AM05 gives tetragonal MnNbO$_4$(100) surface (#119) (film 7.8 angstroms in thickness) a vacuum work function of 5.2 eV.
PBEsol gives orthorhombic CsCaHClF (#47) (remark: doubtful: the cell and its end members may not have kept one structure) an energy of mixing ΔE$_{mix}$ (reference states: CsCaHF$_2$ and CsCaHCl$_2$, both in space group P4/mmm) of 45.33 meV/atom.